{"compound": "OH-terminated amorphous Al₂O₃ (7.2 OH nm⁻²)", "system": "reaction [C4H12NSi]* + Mo(PhEt)2 → [C4H12NSi]Mo(PhEt)* + PhEt (Mo(PhEt)2 = bis(ethylbenzene)molybdenum) at a full inhibitor layer of bis(dimethylamino)dimethylsilane (bound by SiMe2(NMe2)2 + H* → SiC4H12N* + C2H7N; 1.8 per nm²), cell footprint 1.11 nm², gas pressure set to 10 Pa", "method": "transition-state theory on rev-vdW-DF2//r2SCAN+rVV10", "remark": "not checked against measurements; from a constrained structure, not a true saddle; one patch of a glass that a learned potential made; the slab has a lower form; with estimated vibrations", "lg of the reactive collision probability at the surface at 250 °C": -22.2}
{"compound": "gas-phase reaction Hf(CH3)2Cp2 + HOSiH2OSiH2OH → Hf(OSiH2OSiH2OH)(CH3)Cp2 + CH4", "system": "path: proton relay through the neighboring OH; second reactant: a molecular model of a pair of neighbouring silanols; surface modeled: silica", "method": "transition-state theory with Eckart tunneling on ωB97M-V//ωB97X-D3(BJ)", "remark": "not checked against measurements; the direct proton transfer may be lower", "high-pressure-limit log₁₀(reaction efficiency per collision) at 100 °C": -9.2, "high-pressure-limit log₁₀(reaction efficiency per collision) at 200 °C": -9.0, "high-pressure-limit log₁₀(reaction efficiency per collision) at 300 °C": -8.9, "high-pressure-limit log₁₀(reaction efficiency per collision) at 400 °C": -8.8}